DFT results

SevenNet-l3i5 (machine-learned potential) gives a substitutional Pb impurity at the Al site (4-fold site) in tetragonal Ag1 Al6 Ca1 [P4/mmm, #123] (substituted fraction x = 1/24) a substitution energy of 0.71 eV.
HSE06 hybrid DFT gives a neutral O interstitial in W5Mo3 [Pmm2] (32-atom cell, W-rich) (remark: doubtful: it includes the strain energy of another functional's geometry) a formation energy of 0.45 eV.
r2SCAN+D3(BJ) predicts that As substituting for S (site 1 of 3) in HfSnS3Se [P-1] (1 in 12) has a net spin moment of the cell of 0.979 μB and a largest spin moment on one atom of 0.349 μB.
r2SCAN+SOC predicts that a substitutional Zr impurity at the Nb site (4-fold site) in tetragonal Nb5 O8 Sr1 [P4/m, #83] (substituted fraction x = 1/10) has a substitution energy of 0.14 eV.
r2SCAN meta-GGA gives Ge substituting for In (next to 6 Pd) in Y2PtPd3In2 [P3m1] (1 in 8) a lattice constant a of 4.544 Å, a lattice constant c of 8.968 Å, a mean distance from the doped site to its 6 nearest neighbours of 2.640 Å and a change in volume per atom of -1.024 %.
SCAN+rVV10 gives Ru substituting for Co in Co2FeAl [Fm-3m] (6.25% Ru) a density of states within about 0.4 eV of the Fermi level of 0.315 states/eV per atom, a spin polarisation near the Fermi level of 27.43 %, a net spin moment of the cell of 39 μB and a largest spin moment on one atom of 2.904 μB.
optB88-vdW predicts that the (101) surface of tetragonal Al1 In4 Mg5 [P4/mmm, #123] (9.4-Å-thick slab) (remark: doubtful: it includes the strain energy of another functional's geometry) has a surface energy of 0.66 J/m².
WC gives the (11-20) surface of LuLaO2 [R-3m] (10.1 Å film) a work function of 2.03 eV.